Simulation summary

SOGGA11-X predicts that arsenic substituting for selenium (As_Se) (site 1 of 2) in Mg3Se2Te [Cc] (1 in 16) (remark: doubtful) has a calculated widest gap near the Fermi level of 2.717 eV.
PBEsol predicts that a neutral iron-on-chromium antisite (Fe_Cr) in CrFe2GaC [P4/mmm] (30-atom cell, from the pure elements) has a formation energy of -0.15 eV.
AM05 predicts that In substituting for Al in FeGa4Al [I4/mcm] (1 in 4) (remark: doubtful) has a spin polarisation near the Fermi level of -1.13 %, a net spin moment of the cell of 0.116 μB and a largest spin moment on one atom of 0.040 μB.
AM05 predicts that ZrTiFe2H2 [C2/m] (remark: doubtful: it includes the strain energy of another functional's geometry) has an energy of mixing from TiFeH and ZrFeH in the Pmma structure of 19.81 meV/atom.
optB88-vdW gives Ag2TcBr6 [R-3] a volume of 26.7 Å³/atom.
r2SCAN gives a neutral argon interstitial defect (Ar_i) in NaSrCuF6 [P312] (27-atom cell) a largest shift of a host atom of 1.119 Å.
HSE06 predicts that the (010) surface of BaLa5Sb6 [C2/m] (6.9 Å film) (remark: doubtful: it includes the strain energy of another functional's geometry) has a surface energy of 1.05 J/m2.
WC gives the (010) facet of thallium(III) selenide [C2/c] (6.3 Å film) an electron affinity of 3.78 eV.
r2SCAN gives a neutral iridium-on-titanium antisite (Ir_Ti) in TiIrO4 [Pmn21] (48-atom cell) a density of states within about 0.4 eV of the Fermi level of 0.320 states/eV per atom.
r2SCAN+SOC gives Ta3NbAs4Se4 [C2] (remark: doubtful: the cell and its end members may not have kept one structure) an energy of mixing from TaAsSe and NbAsSe in the Immm structure of -0.910 meV/atom.
LDA gives CuSn2 [Fm-3m] (remark: doubtful) a density of states within about 0.2 eV of the Fermi level of 0.505 states/eV per atom and a mean Fermi velocity of 10.78 10⁵ m/s.
r2SCAN gives tellurium substituting for arsenic (Te_As) (next to 4 Ga) in In2Ga3As2Sb3 [Cm] (1 in 6) a lattice constant a of 14.43 Å, a lattice constant b of 4.386 Å, a lattice constant c of 10.66 Å, a mean distance from the doped site to its 4 nearest neighbours of 2.768 Å and a change in volume per atom of 2.819 %.